{"formula": "SiH3SiH2/Ru(0001) with 2.5 acac nm⁻² preadsorbed", "case": "1.59 nm² cell, acac: acetylacetonate", "xc": "r²SCAN+rVV10//rev-vdW-DF2", "remark": "the same calculation in rev-vdW-DF2 missed its lab check on clean surfaces; an adsorbate has partly split", "formation energy (against SiH4(g) and H2(g)) [eV]": -4.04}
{"formula": "SiClI adsorbed on Si-terminated CoSi2(111)", "xc": "RPBE//rev-vdW-DF2", "remark": "the same calculation in rev-vdW-DF2 missed its lab check", "formation energy (against HCl(g), SiH4(g), HI(g) and H2(g)) [eV]": -1.65}
{"formula": "IrO(Me-amd) adsorbed on Ir(111)", "case": "Me-amd: N,N'-dimethylacetamidinate", "xc": "RPBE//rev-vdW-DF2", "remark": "the same calculation in rev-vdW-DF2 missed its lab check", "formation energy (against Ir(s), CH4(g), NH3(g), H2O(g) and H2(g)) [eV]": 6.82}
{"formula": "chlorine substituting for oxygen in amorphous gallium zinc oxide with Ga:Zn = 1:2", "case": "O site originally coordinated by two Ga (1.83, 1.85 Å) and one Zn (1.99 Å), Fermi level at the CBM, referenced to ½Cl2 and ½O2", "xc": "HSE", "remark": "a learned potential made the glass; not checked against measurements; one site in one model; includes a lasting rearrangement of the glass", "formation energy (charge +1) [eV]": 2.27, "formation energy (charge -1) [eV]": 3.70}
{"formula": "nitrogen incorporated in place of oxygen in an amorphous InGaZnO4 network quenched at 3 kelvin per picosecond", "case": "E_F at CBM, vs. ½N2 and ½O2, original O-site coordination: 1 Zn (1.98 Å) + 3 In (2.15, 2.17, 2.19 Å)", "xc": "r²SCAN", "remark": "a learned potential made the glass; not checked against measurements, and a related check on crystals missed; one site in one model", "formation energy (charge +1) [eV]": 5.99, "formation energy (charge -1) [eV]": 4.52}
{"formula": "Cl-precovered Mo(110) (5.3 Cl per nm²) with adsorbed CHOH", "case": "in-plane cell area 1.12 nm²", "xc": "r²SCAN+rVV10//rev-vdW-DF2", "remark": "the same calculation in rev-vdW-DF2 missed its lab check on clean surfaces", "formation energy (against CH4(g), H2O(g) and H2(g)) [eV]": 1.47}
{"formula": "nitrogen substituting for oxygen in amorphous indium zinc oxide with In:Zn = 1:1", "case": "oxygen position formerly bound to zinc at 1.93, 1.95 and 2.18 Å and indium at 2.05 Å, Fermi level at the bottom of the conduction band, relative to half a molecule each of N2 and O2", "xc": "DD-PBE0", "remark": "a learned potential made the glass; not checked against measurements, and a related check on crystals missed; a single hole may be bound too weakly; one site in one model", "formation energy (charge 0) [eV]": 4.84}
{"formula": "interstitial H near the Si3N4/GaN interfaces on both polar faces", "case": "2.5 Å into the amorphous Si3N4 from interface 2, the N face, (000-1), of GaN against Si3N4, bonded to 1 N at charge +1, bonded to 1 Si at charge -1, Fermi level at the VBM of GaN, against H2 molecules", "xc": "HISS", "remark": "one site in one model; its depth differs with its charge; not checked against measurements", "formation energy (charge -1) [eV]": 3.25}
{"formula": "CHCCHCC on Al/Ir-terminated IrAl(110)", "xc": "optB88-vdW//rev-vdW-DF2", "remark": "the same calculation in rev-vdW-DF2 missed its lab check", "formation energy (against CH4(g) and H2(g)) [eV]": 7.20}
{"formula": "O interstitial defect in amorphous Ga2O3", "case": "site relaxing to a peroxide at q = 0, d(O–Ga) = 1.88, 2.08 Å on the first O and 1.88, 2.01 Å on the second, E_F = E_CBM, μ_O = ½E(O2)", "xc": "HISS", "remark": "a learned potential made the glass; not checked against measurements, and a related check on crystals missed; a single hole may be bound too weakly; one site in one model; a lower form of another sort isn't counted", "formation energy (charge -1) [eV]": -0.81}
{"formula": "CH2NCH adsorbed on Hf/N-terminated HfN(100)", "xc": "optB88-vdW//rev-vdW-DF2", "remark": "the same calculation in rev-vdW-DF2 missed its lab check; the program warned about an electronic state", "formation energy (against CH4(g), NH3(g) and H2(g)) [eV]": 2.31}
{"formula": "fluorine interstitial defect in a-Ga-Zn-O, Ga/Zn = 5/1", "case": "fluoride site at q = -1, F–Ga bond lengths 1.96 and 2.06 Å, Fermi level at the CBM, referenced to ½F2", "xc": "HSE", "remark": "a learned potential made the glass; not checked against measurements; one site in one model", "formation energy (charge -1) [eV]": -3.86}
{"formula": "SiH3SiH2SiH2 adsorbed on Si-terminated tetragonal MoSi2(112) precovered with 16.9 Si per nm²", "case": "1.24 nm² cell", "xc": "rev-vdW-DF2", "remark": "this method missed its lab check on clean surfaces; the surface itself rearranges; the layer rearranges into a lower form than its reference; the layer has a lower arrangement that the search missed", "formation energy (against SiH4(g) and H2(g)) [eV]": -1.07, "change in adsorption energy from the clean surface (positive if weaker) [eV]": -0.04}
{"formula": "atomic N adsorbed on Si-terminated C54-TiSi2(111)", "xc": "RPBE//rev-vdW-DF2", "remark": "the same calculation in rev-vdW-DF2 missed its lab check", "formation energy (against NH3(g) and H2(g)) [eV]": 0.11}
{"formula": "peroxide defect formed by hole self-trapping (charge state +2) in amorphous In-Ga-Zn-O (In:Ga:Zn = 1:4:1)", "case": "on atoms within a few Å of an O site at the top of the valence band, originally bonded to Ga at 1.82 Å, Zn at 2.00 Å, In at 2.12 Å, Fermi level at the conduction band minimum, against the perfect film", "xc": "HISS", "remark": "a learned potential made the glass; not checked against measurements, and a related check on crystals missed; one site in one model", "formation energy (charge +2) [eV]": 5.69}
{"formula": "Co(CH2CHCH)(CO)3(ads) on (Co,Si)-terminated CoSi(100) (Si precoverage = 14.1 atoms/nm²)", "case": "in-plane cell area 1.56 nm²", "xc": "optB88-vdW//rev-vdW-DF2", "remark": "the same calculation in rev-vdW-DF2 missed its lab check on clean surfaces; the surface itself rearranges; an adsorbed state may be short-lived", "formation energy (against Co(s), CH4(g), H2O(g) and H2(g)) [eV]": 7.46, "change in adsorption energy from the clean surface (positive if weaker) [eV]": 0.69}